{"formula": "*CH3CH2CH3 → *CH3CH2CH2 + *H on theta-CuAl2(001) (Al-terminated)", "xc": "rev-vdW-DF2", "remark": "this method missed its lab check", "activation energy from the adsorbed reactant [eV]": 1.41, "transition-state energy referenced to the vapour-phase reactant [eV]": 1.13}
{"formula": "4H-SiC", "sg": "P63mc, hexagonal", "case": "B_Si, in its lowest form at each charge", "xc": "HSEsol", "remark": "not checked against measurements", "P_min (q = 0), lowest principal value of the elastic dipole tensor Pij (P > 0 for expansion) [eV]": -8.3, "second-largest principal component of the elastic dipole tensor for charge state 0 (positive if the defect expands the lattice) [eV]": -7.5, "P1 in the 0 charge state (elastic dipole principal values ordered P1 ≥ P2 ≥ P3, positive for dilatation of the crystal) [eV]": -4.7}
{"formula": "amorphous WO3 with 4.1 OH/nm² (model of the native oxide on W)", "case": "reaction [C4H12NSi]H* + MoCl5 → [C4H12NSi]MoCl4* + HCl at a full inhibitor layer of bis(dimethylamino)dimethylsilane (bound by SiMe2(NMe2)2 + 2 H* → SiC4H13N* + C2H7N; 2.0 per nm²), 1.46 nm² cell, gas at 10 Pa", "xc": "transition-state theory on r²SCAN+rVV10", "remark": "not checked against measurements; a product has no bond to the surface, and might desorb; one patch of a glass that a learned potential made; other bonds change too; the reference layer relaxed to a lower form; with estimated vibrations", "common logarithm of the net per-site reaction rate in s⁻¹ at 250 °C, competition from other reactions ignored": 3.7, "common logarithm of the net per-site reaction rate in s⁻¹ at 400 °C, competition from other reactions ignored": 2.9, "common logarithm of the net per-site reaction rate in s⁻¹ at 550 °C, competition from other reactions ignored": 2.4}
{"formula": "surface reaction N(CH3)3(ads) + O(ads) → CH3N(CH2)CH3(ads) + OH(ads) on Ru(0001)", "xc": "rev-vdW-DF2", "remark": "not checked against measurements", "ΔE_rxn (species adsorbed separately) [eV]": 0.33}
{"formula": "gas-phase reaction SiHCl3 → SiCl2 + HCl", "xc": "transition-state theory on CCSD(T)//PBE0-D3(BJ)", "remark": "not checked against measurements", "log10 k∞ (s⁻¹) at 200 °C": -18.3, "log10 k∞ (s⁻¹) at 300 °C": -12.6, "log10 k∞ (s⁻¹) at 400 °C": -8.6}
{"formula": "bare Cu(111) surface", "case": "reaction [I]* + Hf(NMe2)4 → NMe2* + [I]Hf(NMe2)3 (Hf(NMe2)4 = tetrakis(dimethylamido)hafnium) at a full inhibitor layer of iodoethane (bound by EtI → C2H5* + I*; 2.7 per nm²), less one molecule per cell,, 1.48 nm² cell, gas at 10 Pa", "xc": "transition-state theory on optB88-vdW//r²SCAN+rVV10", "remark": "not checked against measurements; with estimated vibrations", "log10 k_fwd (k_fwd in s⁻¹, adsorbed reactant) at 250 °C": -1.9}
{"formula": "pristine TiN(100)", "case": "reaction MoCl5 → MoCl4* + Cl* at a full inhibitor layer of aniline (bound by aniline → C6H6N* + ½ H2; 4.5 per nm²), less one molecule per cell,, 1.78 nm² cell", "xc": "r²SCAN+rVV10", "remark": "not checked against measurements; from a constrained structure, not a true saddle; the top may be a constrained point on the way into the layer", "TS energy relative to separated reactants [eV]": -1.36, "transition-state destabilization by the inhibitor (positive if raised), inhibited minus uninhibited surface at their respective best sites [eV]": 4.27}
{"formula": "amorphous InGaZnO4 with 6.9×10¹⁴ OH/cm²", "case": "reaction O-Ti(NMe2)3* + H2O → O-Ti(NMe2)2(OH)* + HNMe2 (co-reactant's ligand exchange; following O-H* + Ti(NMe2)4 → O-Ti(NMe2)3* + HNMe2; the grafted Ti is bonded to two O of the surface), 1.16 nm² cell", "xc": "r²SCAN+rVV10", "remark": "this method missed its lab check on barriers; a higher saddle may lie on the way; one patch of a glass that a learned potential made", "activation barrier relative to the adsorbed state [eV]": 0.71, "transition state energy with respect to the isolated reactants [eV]": -0.30, "reverse reaction barrier measured from an intermediate [eV]": 0.60, "Ea,overall incl. desorption (largest energy increase from any state to a later one) [eV]": 1.06}
{"formula": "amorphous MoO3 with 4.1 OH per nm² (a model of molybdenum's native oxide)", "case": "butanal adsorbed, 1.46 nm² cell", "xc": "transition-state theory on HSE06-D3(BJ)//r²SCAN+rVV10", "remark": "not checked against measurements; one patch of a glass that a learned potential made", "Arrhenius activation energy for molecular desorption (250 °C) [eV]": 0.80, "base-10 logarithm of the rate constant for desorption of the intact molecule in s⁻¹ at 150 °C": 8.0, "base-10 logarithm of the rate constant for desorption of the intact molecule in s⁻¹ at 250 °C": 9.8, "base-10 logarithm of the rate constant for desorption of the intact molecule in s⁻¹ at 350 °C": 11.0, "base-10 logarithm of the rate constant for desorption of the intact molecule in s⁻¹ at 450 °C": 11.9}
{"formula": "C2H6 adsorbed on Mo(110)", "xc": "rev-vdW-DF2", "max. C-H bond length (adsorbate) [angstrom]": 1.11, "intramolecular C–C bond length of the adsorbed species [angstrom]": 1.52}
{"formula": "Cp/Pt(111)", "case": "1.69 nm² cell", "xc": "r²SCAN+rVV10//rev-vdW-DF2", "remark": "not checked against measurements; lies above a mixture of thinner and denser layers in rev-vdW-DF2", "mean formation energy per adsorbate at 3.5 per nm², against CH4(g) and H2(g) [eV]": 5.30}
{"formula": "atomic H adsorbed on Ir(111) precovered with 2.5 (MeCp) per nm²", "case": "1.61 nm² cell", "xc": "RPBE//rev-vdW-DF2", "remark": "the same calculation in rev-vdW-DF2 missed its lab check on clean surfaces", "formation energy relative to H2(g) [eV]": -0.21}
{"formula": "the second intermediate in the aqueous cleavage of the Si-H bond of Si(OSiH3)3-H (a cluster model of silicon's native oxide) by OH⁻", "case": "3 further explicit waters, etchant at 1 mol/L, associative path; at this point: with the bond broken and a new group on the center", "xc": "ωB97M-V/SMD//B3LYP-D4", "IAO charge on the central Si atom [e]": 1.93, "IAO atomic charge on the departing H atom [e]": -0.56}
{"formula": "densified a-SiO2", "case": "reaction Si-O + H2O → Si-OH + H-O of one molecule with one Si-O bond, at one 1.63 Å bond picked as typical, with the attacked Si bonded to 4 O, and the leaving O to 2 Si at an angle of 131° to the bond, at the transition state", "xc": "r²SCAN+rVV10", "remark": "the glass is a bond-switching model; the attacked bond doesn't fully break", "Bader charge on the attacked Si atom [e]": 3.26, "q_Bader(leaving O) [e]": -1.53, "Bader charge q of the O from the incoming molecule [e]": -1.38, "Bader charge q(H) of the transferred atom [e]": 0.65}
{"formula": "the reaction SiOC(CH3)(CHC(CH3)(O))* → acac* + Si* on Si-terminated CoSi2(111)", "case": "acac: acetylacetonate", "xc": "rev-vdW-DF2", "O–Si distance in the transition state, breaking bond [angstrom]": 2.43, "imaginary frequency of the transition state (magnitude, rigid slab) [cm-1]": 80, "q_ads(TS), net Bader charge [e]": -0.48, "change in forward activation energy on including zero-point energy [eV]": -0.04}
{"formula": "Ta substituting for W in free-standing monolayer 2H-WTe2", "xc": "r²SCAN+rVV10 with spin–orbit coupling", "remark": "a carrier spreads over the cell; such values missed their lab check", "(0/-1) acceptor level above the valence band [eV]": 0.32, "(0/-1) acceptor level below the conduction band [eV]": 0.54, "charge-state transition energy E(0/-1) on the absolute vacuum scale [eV]": -4.27}